Simulation summary

## O vacancy with added F near the interface of SiO2 on the polar faces of 4H-SiC (model 3), 0.8 Å deep in amorphous SiO₂ measured from interface 1, SiO₂ on the (0001) Si face of 4H-SiC
DFT (r2SCAN) results
remark: one site in one model; the passivant doesn't stay bonded at the defect; not checked against measurements
energy change on passivation with the atomic chemical potential set by F₂ molecules and the Fermi level at the center of the 4H-SiC bandgap (negative if energy is released): -3.78 eV
passivation energy ΔE_pass with HF as precursor and 1/2 H₂ as by-product (negative = exothermic), E_F at midgap of 4H-SiC: -0.96 eV

## V_O with 2 added F near the a-ZrO₂/a-Al₂O₃ interface, a-Al₂O₃ side of interface 1, d = 0.1 Å
DFT (r2SCAN) results
remark: one site in one model; the defect moves or rebonds away from this site; a lower structure may be missing; its depth differs with its charge; not checked against measurements
defect passivation energy, F₂ molecule reference, mid-gap Fermi level of amorphous ZrO₂ (negative = energy released): -6.74 eV
ΔE for passivation by 2 HF with H₂ released, negative if exothermic, E_F at mid-gap of a-ZrO₂: -1.11 eV

## V_O carrying 2 extra F atoms near the SiO₂/GaN(1-100) heterointerface, a-SiO₂ side of interface 1, d = 0.7 Å
DFT (r2SCAN) results
remark: one site in one model; not checked against measurements
defect passivation energy with a reservoir of F₂ molecules and a mid-gap Fermi level in GaN (negative for an exothermic reaction): -8.02 eV
passivation reaction energy (negative if exothermic) from 2 HF, releasing H2 (Fermi level at mid-gap of GaN): -2.39 eV

## oxygen-vacancy–fluorine complex near the interface of o-HfO₂(100) grown on a-SiO₂, in orthorhombic HfO₂, 0.7 Å from interface 1
DFT (r2SCAN) results
remark: one site in one model; a lower state of another sort isn't counted; not checked against measurements
reaction energy for defect passivation by F₂ molecules (negative for exothermic), Fermi level at gap centre of orthorhombic-phase HfO₂: -5.23 eV
passivation reaction energy (negative if exothermic) from HF, releasing 1/2 H2 (Fermi level at mid-gap of orthorhombic HfO2): -2.42 eV

## V_O+F near the interface of the Al-doped HfO₂/SiO₂ stack on Si(001), 0.5 Å into the amorphous SiO2 from interface 2, the first interface of SiO2 with HfO2
DFT (r2SCAN) results
remark: one site in one model; the passivant doesn't stay bonded at the defect; not checked against measurements
energy of passivation with F₂ molecules as the source or sink of atoms (E_F midway between the Si VBM and CBM, negative if exothermic): -4.61 eV
passivation energy with HF, releasing 1/2 H₂ (negative if exothermic, Fermi level at Si midgap): -1.79 eV

## Sn_In with added F near the a-HfO₂/a-In₂O₃ interface, a-In₂O₃ side of interface 1, d = 3.0 Å
hybrid DFT (HSE06) results
remark: one site in one model; includes a wider rearrangement of the stack; not checked against measurements
defect passivation energy, F₂ molecule reference, mid-gap Fermi level of amorphous In₂O₃ (negative = energy released): -1.37 eV
passivation energy relative to HF less 1/2 H₂, E_F at midgap of amorphous In₂O₃ (negative if exothermic): 1.53 eV